Simulation summary

Formula	Symmetry	Case	Theory	Remark	Result
free-standing θ-Al2O3(100) slab (C2/m) with 6 cation layers	-	bare slab, lateral cell dimensions optimized, areas based on the original cut, indices in the 11.8 × 2.9 × 5.6 Å basis	r²SCAN+rVV10	not checked against measurements	mean bond length of O bound to 3 cations (at the surface) 1.86 Å; mean Bader charge of O bound to 3 cations (at the surface) -1.66 e
the reaction cyclo[CH(SiCl)CHCHCHCH]* → (Cp)* + SiCl* on Si-terminated C49-TiSi2(021) (axes a < c < b)	-	-	r²SCAN+rVV10//rev-vdW-DF2	not checked against measurements	reaction energy (each species adsorbed separately) 0.05 eV
H-saturated Si(100)-2×1 (two H per dimer, one on each Si)	-	band of the antisymmetric Si-Cl stretch of Cl bonded to Si (2 modes per cell) at the reacting site after the step Si-H* + SiCl4 → Si-SiCl3* + HCl, in-plane cell area of 1.2 nm²	DFT-PBEsol	the product may have lower forms	mean length of the stretching bonds 2.054 Å
reaction of H3PO4 with Si(OH)3–N(CH3)2 (model compound for SiCN) that cleaves the Si–N linkage in aqueous solution	-	3 added explicit waters, c(etchant) = 1 mol/L, along the associative path	r²SCAN-D4/SMD//B3LYP-D4	this method missed its lab check	Gibbs energy of the reactant complex relative to the separated reactants (25 °C) -40.9 kJ/mol; Gibbs energy of the first transition state relative to the separated reactants (Si-O forms, 25 °C) -21.9 kJ/mol; Gibbs energy of the intermediate relative to the separated reactants (adduct, 25 °C) -46.7 kJ/mol; Gibbs energy of the second transition state relative to the separated reactants (Si-N breaks, 25 °C) -19.4 kJ/mol; Gibbs energy of the product complex relative to the separated reactants (25 °C) -111.8 kJ/mol
B1-phase Ga0.75Sc0.25N with Gd occupying 4.17% of cation sites	-	no applied stress, one SQS realization with cell contents Ga34Sc12Gd2N48	DFT-PBEsol	not checked against measurements	lattice constant a 4.332 Å
orthorhombic C1 N4 Si2	Aea2, orthorhombic	H_N center, Wyckoff 8b site, 1-fold coordinated by C, mean neighbour distance 1.21 Å	DD-RSH-CAM	a further charge may be stable	highest stable charge 2 e
β-Si3N4(0001) with 6.0 OH and 6.0 NH per nm², carrying the product of O-H* + MoO2Br2 → O-MoO2Br* + HBr	-	H2 adsorbed, 1.50 nm² cell, gas at 10 Pa	transition-state theory on rev-vdW-DF2//r²SCAN+rVV10	not checked against measurements; the reference surface relaxed to a lower form; the slab has a lower form	log10 of the equilibrium fractional coverage by the intact molecule, ignoring reactions (250 °C) -8.2
the reaction Ti(NH2)* → Ti(NH)* + H* on N/Ti-terminated TiN(100)	-	-	r²SCAN+rVV10//rev-vdW-DF2	the same calculation in rev-vdW-DF2 missed its lab check; the barrier may be too low, as DFT didn't follow the whole path	activation barrier from the adsorbed reactant 0.92 eV
an isolated pair of neutral S and Kr atoms	-	lowest electronic state found, head-on collision, by centre-of-mass energy	scalar-relativistic LDA	not checked against measurements	distance of closest approach (at 1000 eV) 0.523 Å; distance of closest approach (at 3000 eV) 0.3464 Å
Si-terminated MoSi2(10-11) slab (hexagonal bulk structure) with SiH3Br adsorbed	-	-	r²SCAN+rVV10//rev-vdW-DF2	the same calculation in rev-vdW-DF2 missed its lab check	adsorption energy (negative if bound) -0.39 eV; formation energy (against SiH4(g), HBr(g) and H2(g)) -1.17 eV
*SiCl4 → *SiCl3 + *Cl on Mo3Si(110) (Si-terminated)	-	-	optB88-vdW//rev-vdW-DF2	not checked against measurements	reaction energy (each species adsorbed separately) -1.14 eV
pristine W(110)	-	reaction [C4H10O3P]H* + Hf(MeCp)2Me(OMe) → [C4H10O3P]Hf(MeCp)2(OMe)* + CH4 (Hf(MeCp)2Me(OMe) = methoxo(methyl)bis(methylcyclopentadienyl)hafnium) at a full inhibitor layer of butylphosphonic acid (bound by BuPO3H2 → PC4H10O3* + ½ H2; 5.4 per nm²), A = 1.48 nm² per cell	optB88-vdW//r²SCAN+rVV10	not checked against measurements; from a constrained structure, not a true saddle	transition-state energy (relative to the separated reactants) 4.44 eV; activation barrier (from the adsorbed state) 5.26 eV
gas-phase reaction CH3CH2OH + cyclo[NHSiH2NHSiH2] → CH3CH2OSiH2NHSiH2NH2	-	second reactant: a molecular model of a silazane ring of two Si; surface modeled: silicon nitride	PW6B95-D3(BJ)//ωB97X-D3(BJ)	not checked against measurements; a structure keeps a stray imaginary mode	reaction enthalpy at 298 K -131.4 kJ/mol
adlayer of Cp on Si-terminated HfSi(210) (axes b < c < a)	-	in-plane cell area 2.14 nm²	r²SCAN+rVV10//rev-vdW-DF2	not checked against measurements; a forced packing, past saturation	mean formation energy per adsorbate (4.7 per nm², against CH4(g) and H2(g)) 6.31 eV
gas-phase reaction CH3NHCH2CH2N(CH3)CH3 → CH3N(CH3)CHCH2 + CH3NH2	-	-	PBE0-D3(BJ)	the same calculation in ωB97M-V missed its lab check on main-group barriers	activation enthalpy at 298 K (one step) 258.2 kJ/mol; activation entropy at 298 K and 1 bar (one step) -8 J/(mol K)
a-In-Zn-O (cation ratio In:Zn = 2:1)	-	O atom (bonded to 2 In and 1 Zn; 3.87 Å from the defect) at an O vacancy (charge 0; the missing O was bonded to 3 In; nearest metals In at 1.7 Å, In at 1.8 Å, In at 2.8 Å, In at 3.3 Å and In at 3.7 Å)	DFT-r2SCAN	not checked against measurements; a learned potential made the glass; with the core hole its sign may differ	initial-state O 1s binding-energy shift (relative to its element's mean in the defect-free film) 0.18 eV; initial-state O 1s binding-energy shift (relative to the same atom without the defect) 0.03 eV
gas-phase reaction PH2(NCO) → PH + HNCO	-	-	transition-state theory on CCSD(T)//PBE0-D3(BJ)	not checked against measurements; the products need a change of spin	log10 of the high-pressure rate constant in s⁻¹ (200 °C) -16.5; log10 of the high-pressure rate constant in s⁻¹ (300 °C) -11.2; log10 of the high-pressure rate constant in s⁻¹ (400 °C) -7.5
H adatom on clean InAs(110)	-	0.64 adsorbates per nm²	ωB97M-V//r²SCAN+rVV10	the same calculation in r2SCAN+rVV10 missed its lab check	adsorption energy (negative if bound) -1.73 eV; adsorption energy (against half a free H2 molecule) 0.63 eV
a-In–Ga–Zn–O with cation ratio In:Ga:Zn = 2:1:2	-	Zn atom (bonded to 4 O; 3.75 Å from the defect) at an O vacancy (charge +2; the missing O was bonded to 2 Ga and 1 Zn; nearest metals Zn at 2.1 Å, Ga at 2.3 Å, Ga at 2.8 Å, Zn at 3.1 Å and In at 3.1 Å)	DFT-r2SCAN	such values missed their lab check; a learned potential made the glass	quadrupole coupling C_Q of ⁶⁷Zn -20.6 MHz; field-gradient asymmetry η 0.78
perovskite SrTiO3:Ga,F (1 Ga_Ti + 1 F_O per 4 f.u.)	-	lowest in energy of the configurations tested, no applied stress, space group Pm, referred to pseudocubic axes a ≤ b ≤ c	r²SCAN+rVV10	not checked against measurements; the cell is polar, so this may be a frozen ferroelectric's response; omits the quantum motion that keeps real SrTiO3 non-polar; includes local shifts around the defects	ionic polarization from formal charges 9.4 μC/cm²
amorphous In-Ga-Zn oxide (In:Ga:Zn = 10:1:1)	-	O atom (bonded to 4 In; 2.60 Å from the defect) at an O vacancy holding one H (charge -1; as H on metal; the missing O was bonded to 4 In; nearest metals In at 2.2 Å, In at 2.2 Å, In at 2.2 Å, In at 2.3 Å and In at 3.6 Å)	DFT-r2SCAN	such values missed their lab check; a learned potential made the glass; it may ionize in a larger cell; metals trap two of the electrons, and in HSE06 such forms are almost never as stable as charge +1	quadrupole coupling C_Q of ¹⁷O -2.41 MHz; field-gradient asymmetry η 0.30
monoclinic Ga1 In1 O4 Zn1	P2/m, monoclinic	Os_Ga center, Ga and Zn ordered in rows, charge +2, spin 1/2, about Cs symmetry, nucleus: O with 1 Ga at 1.93 Å, 2 Zn at 2.05 Å and 1 Os at 2.06 Å, 2.06 Å from the atom with the most spin	r²SCAN on HSE06 geometries	in a test radical the isotropic part was over 25% off the all-electron value	isotropic ¹⁷O hyperfine coupling a -0.22 MHz; axial ¹⁷O hyperfine coupling b (A∥ = a + 2b) -3.39 MHz
zinc-blende ZnSe	F-43m	interstitial Ni	DFT-HSE06	-	distance from the Ni atom to its nearest neighbour, Se (charge +2) 2.42 Å; distance from the Ni atom to its nearest neighbour, Se (charge +1) 2.36 Å
N_O in a-Ga2O3	-	charge state q = 0, N with Ga neighbors at 1.88 Å, 1.93 Å and 1.96 Å	DFT-r2SCAN	a learned potential made the glass	Bader charge of that N -1.18 e